DFT results

gaseous CHF2CF2CHF2 (name: 1,1,2,2,3,3-hexafluoropropane) was studied in binary-encounter-Bethe (BEB) theory on Hartree-Fock orbitals with an ωB97M-V threshold (remark: not checked against measurements; its ionization threshold is unsure), where its electron energy at the peak of the ionization cross section equals 122 eV.
Within LAK, Bi2LaLi [P4/nmm] (r2SCAN-optimized geometry) (remark: without dispersion, so weakly bound layers or chains may lie too far apart) is found to have a mean Fermi velocity of 9.46 ×10⁵ m/s.
Within ωB97M-V//ωB97X-D3(BJ), the gas-phase dissociative electron attachment e⁻ + AsCl2(OEt) → AsCl2 + OEt⁻ (remark: not checked against measurements) is found to have a thermochemical threshold energy at 0 K of 1.58 eV.
An O atom (bonded to 2 In and 2 Zn; 3.93 Å from the defect) at an O vacancy holding one H (charge -1; as H on metal; the missing O was bonded to 2 In and 1 Ga; nearest metals In at 1.9 Å, Ga at 2.1 Å, In at 2.3 Å, Zn at 2.7 Å and Zn at 3.2 Å) in amorphous indium gallium zinc oxide with an atomic ratio of In:Ga:Zn = 2:1:1 was studied in r2SCAN (remark: not checked against measurements; a learned potential made the glass; it may ionize in a larger cell; metals trap two of the electrons, and in HSE06 such forms are almost never as stable as charge +1; without the cell's charged background, about 0.2 eV higher per unit of positive charge; with the core hole its sign may differ), where its initial-state O 1s binding-energy shift (relative to its element's mean in the defect-free film) equals -0.40 eV and its initial-state O 1s binding-energy shift (relative to the same atom without the defect) equals 0.04 eV.
Within r2SCAN + T-matrix and Boltzmann transport, the point defect Pd_{C} in cubic diamond (C) (charge state -1, 3 unpaired electrons, free-carrier scattering neglected, defect concentration 1 × 10²⁰ cm⁻³) (remark: this method missed its lab check on dopants that give free carriers; leaves out scattering by the defect's spin or reorientation) is found to have a mean phonon-defect scattering rate from the force-constant change alone (4 THz) of 0.25 ns⁻¹, a mean phonon-defect scattering rate from the force-constant change alone (6 THz) of 1.4 ns⁻¹, a mean phonon-defect scattering rate from the force-constant change alone (8 THz) of 5.2 ns⁻¹, a mean phonon-defect scattering rate from the force-constant change alone (12 THz) of 140 ns⁻¹, a mean phonon-defect scattering rate from the force-constant change alone (16 THz) of 140 ns⁻¹ and a mean phonon-defect scattering rate from the force-constant change alone (24 THz) of 110 ns⁻¹.
gaseous Os(CO)5 was studied in PBE0-D3(BJ), where its dipole moment equals 0.00 D, its HOMO energy equals -7.21 eV, its calculated HOMO-LUMO gap equals 5.57 eV, its zero-point energy equals 110.6 kJ/mol, its standard entropy at 298 K equals 440 J/(mol K) and its harmonic wavenumber of the strongest infrared band equals 2094 cm-1.
Ru on Ti's site in rutile TiO2 [P42/mnm] was studied in HSE06, where its zero phonon line (electron capture at charge +1) equals 1.81 eV, its relaxation energy (electron capture at charge +1) equals 0.87 eV, its mean phonon energy (electron capture at charge +1) equals 79 meV, its lower bound on the Huang Rhys factor (electron capture at charge +1) equals 11.0, its classical barrier to nonradiative capture (electron capture at charge +1) equals 0.26 eV and its emission peak if radiative (electron capture at charge +1) equals 0.94 eV.
Within r2SCAN, Al-doped m-HfO2 (P21/c), 6.25 cat% Al, with 1.56% compensating O vacancies (in-plane lattice fixed to the polar phase's (001) plane at +1% biaxial strain, most stable orientation of this phase, one Hf30Al2O63 special quasirandom structure) (remark: not checked against measurements) is found to have an energy relative to the polar Pca21 film of -59.1 meV per formula unit.
Within optB88-vdW//rev-vdW-DF2, the elementary step Ta(NH2)F3* → Ta(NH2)F2* + F* on the N-terminated (10-11) surface of ε-phase TaN (remark: this method puts whole depositions too far uphill) is found to have a reaction energy (each species adsorbed separately) of -0.51 eV.
Zn substituting for one Ru atom at a depth of 3.0 Å in Ru(10-10) was studied in BEEF-vdW on rescaled rev-vdW-DF2 geometries (remark: the same calculation in rev-vdW-DF2 missed its lab check on pure metals), where its substitution energy (Zn taken from solid Zn, Ru returned to solid Ru) equals 0.53 eV and its segregation energy (from the like site 4.6 Å deep, negative if this site is favored) equals 0.09 eV.
Within HSE06 ΔSCF on r2SCAN geometries, B on Si's site next to P on Si's site in 4H-SiC [P63mc] (4H polytype, charge 0, on the Si site with 4 C at 1.89 to 1.90 Å and the Si site with 4 C at 1.88 to 1.89 Å, atom: P with 4 C at 1.82 to 1.84 Å, part of the defect) (remark: such values missed their lab check, which had only other elements) is found to have a core-level P 2p binding-energy shift (relative to P on Si's site at charge +1) of -0.53 eV.
Al migration by the vacancy mechanism in Ta [Im-3m] (path: the lowest for long-range travel, on Ta's site, paired with a vacancy of Ta) was studied in r2SCAN (remark: a rival form or path lies close; the same calculation in PBEsol missed its lab check), where its migration volume (positive if pressure raises the barrier) equals 0.3 Å³, its slope of the migration barrier with tensile biaxial strain in the (110) plane (minimum over orientations) equals -40 meV/%, its slope of the migration barrier with tensile biaxial strain in the (110) plane (maximum over orientations) equals 32 meV/%, its slope of the migration barrier with tensile strain under uniaxial stress along [100] (minimum over orientations) equals -1 meV/% and its slope of the migration barrier with tensile strain under uniaxial stress along [100] (maximum over orientations) equals -1 meV/%.
Cl on O's site in amorphous In-Ga oxide (In:Ga = 2:1) (at an O site originally bonded to In at 2.16 Å, In at 2.17 Å, In at 2.25 Å, In at 2.30 Å) was studied in DD-PBE0 (remark: a learned potential made the glass; not checked against measurements; one site in one model; may include the glass's own relaxation), where its transition level below conduction band (+1/-1) equals -0.90 eV.
Within HSE06 on r2SCAN+rVV10 geometries, α-PbO2-type TiO2 with 1 Ta for Ti and 1 N for O in 8 formula units (lowest arrangement found, stress-free) (remark: the same calculation in r2SCAN+rVV10 missed its lab check; these methods wrongly put other TiO2 phases below rutile; the α-PbO2-type cell's phonons weren't tested) is found to have an energy relative to the rutile phase of -5.1 meV per formula unit.
the gas-phase reaction GeCl3(NMe2) → GeCl2(NMe2) + Cl was studied in PBE0-D3(BJ), where its Ge-Cl distance to the leaving ligand in the reactant equals 2.145 Å, its total Wiberg-Mayer bond order to the leaving ligand equals 0.83, its relaxed force constant of the bond that breaks equals 238 N/m, its Bader charge on the leaving ligand in the reactant equals -0.54 e and its electronic dissociation energy to unrelaxed fragments equals 378 kJ/mol.
One He atom in vitreous Ta2O5 (most stable location in one simulation box, center-to-nearest-atom distance in undisturbed glass: 2.41 Å, shortest contact: He···O 2.46 Å) was studied in r2SCAN on r2SCAN+rVV10 geometries (remark: not checked against measurements; a learned potential made the glass), where its solution energy (from the free gas, negative if bound) equals 0.11 eV.
Zn at the Σ3 (112)[1-10] symmetric tilt grain boundary (coherent twin) in bcc Mo (1.37 solute atoms per nm²) was studied in PBEsol (remark: the same calculation in r2SCAN missed its lab check), where its segregation energy from its most stable site in bulk Mo (negative if bound) (most stable site) equals -0.16 eV.
Within ωB97M-V//ωB97X-D3(BJ), the electron-impact fragmentation of NbOBr3 gas into the cation NbOBr2⁺ and the atomic anion Br⁻ (remark: not checked against measurements) is found to have a thermochemical threshold energy at 0 K of 8.98 eV.
a free-standing (001) film of 6 cation layers cut from polar orthorhombic (Pca21) ZrO2 (polar axis c, with 1 NH3 taken up on each face per 27 Å² cell, faces named by its polarization as cut) was studied in one-shot HSE06 on r2SCAN+rVV10 orbitals and geometries (remark: not checked against measurements; the film left that phase as it relaxed, and what it became depends on the search), where its excess energy per surface area (mean of both faces, relative to the crystal and free NH3 at 0 K) equals 0.768 J/m² and its energy relative to the bulk monoclinic (P21/c) phase and free NH3 at 0 K equals 275.6 meV per cation.
Within transition-state theory on optB88-vdW//r2SCAN+rVV10, the reaction [C4H10O3P]H* + Hf(OtBu)4 → [C4H10O3P]Hf(OtBu)3* + tBuOH (Hf(OtBu)4 = tetrakis(tert-butoxo)hafnium) at a full inhibitor layer of butylphosphonic acid (bound by BuPO3H2 → PC4H10O3* + ½ H2; 5.4 per nm²), less one molecule per cell, on bare (110) face of tungsten (1.48 nm² supercell, gas pressure 10 Pa) (remark: not checked against measurements; a higher saddle may lie on the way; a product has no bond to the surface, and might desorb; an inhibitor lifts off the surface, over an unknown barrier; an unconfirmed saddle; the reference layer relaxed to a lower form; with estimated vibrations) is found to have a log10 of the net rate per site in s⁻¹, ignoring competing reactions (150 °C) of -4.6, a log10 of the net rate per site in s⁻¹, ignoring competing reactions (250 °C) of -5.1 and a log10 of the net rate per site in s⁻¹, ignoring competing reactions (350 °C) of -5.4.
Within RPBE, chlorine impurity at the CSL Σ9 (221)[1-10] symmetric tilt boundary in fcc iridium (solute concentration at the boundary of 1 atom/0.89 nm²) (remark: only its sign in r2SCAN was checked against measurements) is found to have a Rice-Wang change in the work of separation per solute atom (negative if embrittling) (solute left where the cleavage finds it) of -3.87 eV.
a (110)-oriented AlCu surface [C2/m] (outer planes as cut: Al/Cu/Al/Cu at depths of 0.0/0.5/0.8/1.0 Å, axes: 12.1 × 4.1 × 6.9 Å) was studied in rev-vdW-DF2 (remark: not checked against measurements), where its work function equals 4.61 eV.
Within HSE06 on r2SCAN geometries, an O atom (bonded to 1 Ga and 3 Zn; 3.68 Å from the defect) at interstitial H (charge +1; as a hydroxyl; nearest metals Ga at 2.5 Å, Ga at 2.6 Å, Ga at 2.7 Å, In at 2.8 Å and Zn at 2.8 Å) in amorphous phase of InGaZnO4 (270 K/ps quench) (remark: such values missed their lab check; a learned potential made the glass) is found to have a quadrupole coupling C_Q of ¹⁷O of 2.59 MHz.
Within ωB97M-V/SMD//B3LYP-D4, the first transition state in the aqueous cleavage of the Si-Si bond of Si(SiH3)(OH)2-SiH3 (a cluster model of silicon) by NH3 (3 further explicit waters, etchant at 1 mol/L, associative path; at this point: Si-N forms) is found to have a Si-Si Wiberg bond order (bond to the leaving group) of 0.93, an intrinsic atomic orbital charge on the central Si of 1.06 e, an intrinsic atomic orbital charge on the leaving Si of 0.33 e and a Si-N Wiberg bond order (forming bond) of 0.19.
Within r2SCAN, wurtzite AlN with Mg on 16.7% of the cation sites and Ti on 16.7% of the cation sites ((0001) film at -2% biaxial strain, one quasi-random Al32Mg8Ti8N48 cell, single domain) (remark: the same calculation in r2SCAN+rVV10 missed its lab check) is found to have a piezoelectric constant d33,f of a clamped film (along its normal) of 4.00 pm/V.
SiMe4 adsorbed on hydroxylated bixbyite Y2O3(111), with 3.1 bridging OH per nm² (coverage 0.52 per nm², intact) was studied in HSE06-D3//r2SCAN+rVV10 (remark: not checked against measurements), where its adsorption energy (negative if bound) equals -0.75 eV.
the aqueous cleavage of the Si-O bond of Si(CH2Cl)(OH)2-OSiH3 (a cluster model of a low-k film or a silane's monolayer) by acid hydrolysis with H3O⁺ (3 extra explicit H2O, [etchant] = 1 M, associative pathway) was studied in ωB97M-V/SMD//B3LYP-D4 (remark: this method missed its lab check; probably too high, as the hydronium must stay beside the bond), where its gas-phase electronic part of the Gibbs energy barrier at 25 °C equals -15.5 kJ/mol, its continuum solvation part of the Gibbs energy barrier at 25 °C equals 42.2 kJ/mol, its zero-point part of the Gibbs energy barrier at 25 °C equals 6.3 kJ/mol, its thermal enthalpy part of the Gibbs energy barrier at 25 °C equals -5.3 kJ/mol and its entropic (-TΔS) part of the Gibbs energy barrier at 25 °C equals 65.9 kJ/mol.
tetragonal P42/nmc ZrO2 with Ba substituting 3.12% of the cation sites and charge-compensating vacancies on 1.56% of the O sites (in-plane lattice fixed to the polar phase's (111) plane at 0% biaxial strain, most stable orientation of this phase, one Zr31BaO63 special quasirandom structure) was studied in LDA (remark: not checked against measurements), where its calculated band gap (counting any defect levels) equals 3.82 eV.
A free-standing 0.63 nm thick (110) film of RuAl [Pm-3m] (3 atomic layers, with 7.9 H atoms/nm² adsorbed in an ordered layer on the top face) was studied in RPBE on rescaled r2SCAN geometries (remark: functionals differ widely on its moments), where its largest atomic magnetic moment equals 0.00 μB.
the gas-phase dissociative electron attachment e⁻ + ZnCl(iPr-amd) → Zn(iPr-amd) + Cl⁻ (iPr-amd: N,N'-diisopropylacetamidinato) was studied in ωB97M-V//ωB97X-D3(BJ) (remark: not checked against measurements), where its thermochemical threshold energy at 0 K equals 1.15 eV.
InAs (F-43m) at 6.25% Sn occupancy of the In site (1.1×10²¹ Sn atoms per cm³) (periodically arranged neutral impurities, cell dimensions from r2SCAN+rVV10 for the undoped crystal, no spin-orbit interaction) was studied in HSE06 on r2SCAN geometries (remark: not checked against measurements; the sampled k-points may miss some valleys), where its Fermi level above the conduction band edge (undoped host with as many electrons in jellium) equals 1.519 eV.
Within r2SCAN on r2SCAN+rVV10 geometries, a C atom (in C5H13O2Si; bonded to 3 H and C) of the adsorbed product of the step N-H* + Si(nPr)(OMe)3 → N-Si(nPr)(OMe)2* + MeOH on (0001) surface of β-Si3N4 with NH2 and NH coverages of 6.0 and 6.0 nm⁻² (areal coverage of 0.67 per square nanometer) (remark: the product may have lower forms) is found to have a Bader charge of C (ground state) of -0.01 e, a Bader charge of C (with the core hole, counting its charge) of -1.10 e and an adsorbate's gain of Bader electrons with the core hole (which overstates the charge transfer) of 0.06.